{"formula": "MnInGaS4", "sg": "R3m, no. 160", "xc": "r²SCAN+SOC", "magnetic anisotropy constant K [MJ/m³]": 0.079, "magnetic anisotropy energy (MAE) [meV per magnetic atom]": 0.074}
{"formula": "La6Ir2C", "sg": "P21/c, no. 14", "case": "193Ir Mössbauer parameters", "xc": "r2SCAN meta-GGA", "QS(Ir) [mm/s]": 4.37, "principal EFG component V_zz at the Ir site [×10²¹ V/m²]": 28.3, "EFG asymmetry parameter η at the Ir site": 0.14}
{"formula": "AuF", "sg": "Pnma, no. 62", "case": "197Au Mössbauer parameters", "xc": "r²SCAN+rVV10", "QS(Au) [mm/s]": 0.42, "principal EFG component V_zz at the Au site [×10²¹ V/m²]": 3.96, "EFG asymmetry parameter η at the Au site": 0.09}
{"formula": "ZnInGaO4", "sg": "Cmcm, no. 63", "case": "Mn substitutional on Zn, in the growth limit that most favours this defect", "xc": "r²SCAN with HSE06 band edges", "defect formation energy of the +1 charge state for E_F at the valence band edge [eV]": -1.38, "defect formation energy of the 0 charge state for E_F at the valence band edge [eV]": 0.13}
{"formula": "BaPd3Au2", "sg": "P6/mmm", "xc": "r2SCAN meta-GGA", "principal EFG component V_zz at the Au site [×10²¹ V/m²]": -28.4, "EFG asymmetry parameter η at the Au site": 0.00, "magnitude of e²qQ/h at the Au site [MHz]": 376, "frequency of the uppermost Au NQR line [MHz]": 188}
{"formula": "Bi3InSe6", "sg": "R3m, no. 160", "xc": "HSE06+SOC", "undoped c-axis Seebeck coefficient at 600 K [μV K⁻¹]": 154, "undoped c-axis Seebeck coefficient at 900 K [μV K⁻¹]": 175}
{"formula": "2H-MoS2", "sg": "P63/mmc, no. 194", "case": "Nb-H pair (Nb_{Mo}–H_{i})", "xc": "r2SCAN meta-GGA", "E_bind (positive = bound) for Nb_{Mo}[−] + H_{i}[+] ⇌ (Nb_{Mo}–H_{i})[0] [eV]": 0.58}
{"formula": "mazorite (Ba3(PO4)2)", "case": "Eu substitutional on Ba, 3a site, fractional coordinates 0, 0, 0, growth limit where the defect forms most readily", "xc": "r²SCAN with HSE06 band edges", "defect formation energy of the +1 charge state for E_F at the valence band edge [eV]": -2.12, "defect formation energy of the 0 charge state for E_F at the valence band edge [eV]": 0.32}